Computed values

| Formula | Symmetry | System | Method | Result | measured |
|---|---|---|---|---|---|
| triclinic RbLiTiF6 | #2 | treated as non-magnetic | r2SCAN+U | volume per atom 16.7 Å³ per atom | - |
| cubic K2Sn2O3 | - | - | r²SCAN | mass density 4.13 g/cm^3; energy above the lowest-energy combination of other phases -56 meV/atom; atomisation energy per atom 3.98 eV atom⁻¹ | K2Sn2O3 (rhombohedral, R-3m): density = 3.98 g/cm³ |